Task: estimate the r²SCAN+rVV10 and r²SCAN result for AlO(OH) in Cmc21.
Answer: Raman shift Δν̃ of the most intense peak 3048 cm-1, percent area of the most intense Raman band 45, scattering efficiency of the strongest Raman line 52 ×10⁻⁹ per cm per sr, Raman scattering efficiency integrated over the whole spectrum 120 ×10⁻⁹ per cm per sr and average electronic contribution to the dielectric constant 2.74

Q: What does DFT-r2SCAN give for MgZnTi2O6 in R3?
A: The Raman shift Δν̃ of the most intense peak is 710 cm-1, the percent area of the most intense Raman band is 37, the scattering efficiency of the strongest Raman line is 560 ×10⁻⁹ per cm per sr, the Raman scattering efficiency integrated over the whole spectrum is 1500 ×10⁻⁹ per cm per sr and the average electronic contribution to the dielectric constant is 4.86.

Task: estimate the DFT-r2SCAN result for CdRh2O4 in Fd-3m.
Answer: Raman shift Δν̃ of the most intense peak 478 cm-1, percent area of the most intense Raman band 53, scattering efficiency of the strongest Raman line 1200 ×10⁻⁹ per cm per sr, Raman scattering efficiency integrated over the whole spectrum 2200 ×10⁻⁹ per cm per sr and average electronic contribution to the dielectric constant 7.50

Task: estimate the DFT-r2SCAN result for double perovskite Ca2AlNbO6.
Answer: Raman shift Δν̃ of the most intense peak 831 cm-1, percent area of the most intense Raman band 46, scattering efficiency of the strongest Raman line 260 ×10⁻⁹ per cm per sr, Raman scattering efficiency integrated over the whole spectrum 570 ×10⁻⁹ per cm per sr and average electronic contribution to the dielectric constant 4.24

Q: What does DFT-r2SCAN give for Ag2InGaS4 in I-4?
A: The Raman shift Δν̃ of the most intense peak is 279 cm-1, the percent area of the most intense Raman band is 63, the scattering efficiency of the strongest Raman line is 4600 ×10⁻⁹ per cm per sr, the Raman scattering efficiency integrated over the whole spectrum is 7400 ×10⁻⁹ per cm per sr and the average electronic contribution to the dielectric constant is 6.39.

Q: What does DFT-r2SCAN give for Pb4Zr3TiO12 in Cm?
A: The Raman shift Δν̃ of the most intense peak is 147 cm-1, the percent area of the most intense Raman band is 16, the scattering efficiency of the strongest Raman line is 280 ×10⁻⁹ per cm per sr, the Raman scattering efficiency integrated over the whole spectrum is 1800 ×10⁻⁹ per cm per sr and the average electronic contribution to the dielectric constant is 5.60.

Task: estimate the r²SCAN+rVV10 and r²SCAN result for Na4CdP2 in R-3m.
Answer: Raman shift Δν̃ of the most intense peak 334 cm-1, percent area of the most intense Raman band 73, scattering efficiency of the strongest Raman line 1900 ×10⁻⁹ per cm per sr, Raman scattering efficiency integrated over the whole spectrum 2600 ×10⁻⁹ per cm per sr and average electronic contribution to the dielectric constant 5.33

Q: What does DFT-r2SCAN give for Sr2Ga2SiO7 in P2_1?
A: The Raman shift Δν̃ of the most intense peak is 511 cm-1, the percent area of the most intense Raman band is 15, the scattering efficiency of the strongest Raman line is 21 ×10⁻⁹ per cm per sr, the Raman scattering efficiency integrated over the whole spectrum is 140 ×10⁻⁹ per cm per sr and the average electronic contribution to the dielectric constant is 2.98.

Task: estimate the r²SCAN+rVV10 and r²SCAN result for MgZn3Te4 in I-42m.
Answer: Raman shift Δν̃ of the most intense peak 75 cm-1, percent area of the most intense Raman band 39, scattering efficiency of the strongest Raman line 63 ×10⁻⁹ per cm per sr, Raman scattering efficiency integrated over the whole spectrum 160 ×10⁻⁹ per cm per sr and average electronic contribution to the dielectric constant 6.99

Task: estimate the r²SCAN+rVV10 and r²SCAN result for C10H10LiNO3 in C2.
Answer: Raman shift Δν̃ of the most intense peak 146 cm-1, percent area of the most intense Raman band 10, scattering efficiency of the strongest Raman line 210 ×10⁻⁹ per cm per sr, Raman scattering efficiency integrated over the whole spectrum 2000 ×10⁻⁹ per cm per sr and average electronic contribution to the dielectric constant 2.90

Task: estimate the DFT-r2SCAN result for CaY2ZrO6 in R3.
Answer: Raman shift Δν̃ of the most intense peak 496 cm-1, percent area of the most intense Raman band 26, scattering efficiency of the strongest Raman line 78 ×10⁻⁹ per cm per sr, Raman scattering efficiency integrated over the whole spectrum 300 ×10⁻⁹ per cm per sr and average electronic contribution to the dielectric constant 3.87

Task: estimate the r²SCAN+rVV10 and r²SCAN result for Cu2SO4 in Fddd.
Answer: Raman shift Δν̃ of the most intense peak 996 cm-1, percent area of the most intense Raman band 30, scattering efficiency of the strongest Raman line 320 ×10⁻⁹ per cm per sr, Raman scattering efficiency integrated over the whole spectrum 1000 ×10⁻⁹ per cm per sr and average electronic contribution to the dielectric constant 3.76

Task: estimate the DFT-r2SCAN result for LaC6N9 in Cmcm.
Answer: Raman shift Δν̃ of the most intense peak 2298 cm-1, percent area of the most intense Raman band 17, scattering efficiency of the strongest Raman line 320 ×10⁻⁹ per cm per sr, Raman scattering efficiency integrated over the whole spectrum 1800 ×10⁻⁹ per cm per sr and average electronic contribution to the dielectric constant 2.98

Q: What does DFT-r2SCAN give for BaMgTe2O7 in Ama2?
A: The Raman shift Δν̃ of the most intense peak is 803 cm-1, the percent area of the most intense Raman band is 15, the scattering efficiency of the strongest Raman line is 140 ×10⁻⁹ per cm per sr, the Raman scattering efficiency integrated over the whole spectrum is 940 ×10⁻⁹ per cm per sr and the average electronic contribution to the dielectric constant is 3.76.

Task: estimate the DFT-r2SCAN result for KH4C2PO6 in P2_1.
Answer: Raman shift Δν̃ of the most intense peak 2492 cm-1, percent area of the most intense Raman band 11, scattering efficiency of the strongest Raman line 30 ×10⁻⁹ per cm per sr, Raman scattering efficiency integrated over the whole spectrum 280 ×10⁻⁹ per cm per sr and average electronic contribution to the dielectric constant 2.31

Task: estimate the DFT-r2SCAN result for Sr4Zn3F14 in P-62m.
Answer: Raman shift Δν̃ of the most intense peak 191 cm-1, percent area of the most intense Raman band 19, scattering efficiency of the strongest Raman line 7.6 ×10⁻⁹ per cm per sr, Raman scattering efficiency integrated over the whole spectrum 39 ×10⁻⁹ per cm per sr and average electronic contribution to the dielectric constant 2.33

Q: What does DFT-r2SCAN give for BaCdO2 in Pnma?
A: The Raman shift Δν̃ of the most intense peak is 205 cm-1, the percent area of the most intense Raman band is 21, the scattering efficiency of the strongest Raman line is 110 ×10⁻⁹ per cm per sr, the Raman scattering efficiency integrated over the whole spectrum is 530 ×10⁻⁹ per cm per sr and the average electronic contribution to the dielectric constant is 4.65.

Task: estimate the DFT-r2SCAN result for α-ZnP2O6.
Answer: Raman shift Δν̃ of the most intense peak 721 cm-1, percent area of the most intense Raman band 23, scattering efficiency of the strongest Raman line 46 ×10⁻⁹ per cm per sr, Raman scattering efficiency integrated over the whole spectrum 200 ×10⁻⁹ per cm per sr and average electronic contribution to the dielectric constant 2.77

Q: What does DFT-r2SCAN give for Na3Ca3GaP4 in P6_3mc?
A: The Raman shift Δν̃ of the most intense peak is 157 cm-1, the percent area of the most intense Raman band is 48, the scattering efficiency of the strongest Raman line is 1300 ×10⁻⁹ per cm per sr, the Raman scattering efficiency integrated over the whole spectrum is 2800 ×10⁻⁹ per cm per sr and the average electronic contribution to the dielectric constant is 6.70.

Task: estimate the DFT-r2SCAN result for KGe3TaO9 in P-6c2.
Answer: Raman shift Δν̃ of the most intense peak 465 cm-1, percent area of the most intense Raman band 28, scattering efficiency of the strongest Raman line 94 ×10⁻⁹ per cm per sr, Raman scattering efficiency integrated over the whole spectrum 330 ×10⁻⁹ per cm per sr and average electronic contribution to the dielectric constant 3.01

Task: estimate the DFT-r2SCAN result for Lu3ScO6 in R-3.
Answer: Raman shift Δν̃ of the most intense peak 357 cm-1, percent area of the most intense Raman band 18, scattering efficiency of the strongest Raman line 45 ×10⁻⁹ per cm per sr, Raman scattering efficiency integrated over the whole spectrum 250 ×10⁻⁹ per cm per sr and average electronic contribution to the dielectric constant 3.94

Task: estimate the r²SCAN+rVV10 and r²SCAN result for Tl3AsS3 in R3m.
Answer: Raman shift Δν̃ of the most intense peak 355 cm-1, percent area of the most intense Raman band 28, scattering efficiency of the strongest Raman line 3600 ×10⁻⁹ per cm per sr, Raman scattering efficiency integrated over the whole spectrum 13000 ×10⁻⁹ per cm per sr and average electronic contribution to the dielectric constant 8.96

Task: estimate the DFT-r2SCAN result for Y3MgAlS7 in P6_3.
Answer: Raman shift Δν̃ of the most intense peak 119 cm-1, percent area of the most intense Raman band 19, scattering efficiency of the strongest Raman line 200 ×10⁻⁹ per cm per sr, Raman scattering efficiency integrated over the whole spectrum 1100 ×10⁻⁹ per cm per sr and average electronic contribution to the dielectric constant 6.06

Task: estimate the DFT-r2SCAN result for Heusler ScPd2Sn.
Answer: Raman shift Δν̃ of the most intense peak 73 cm-1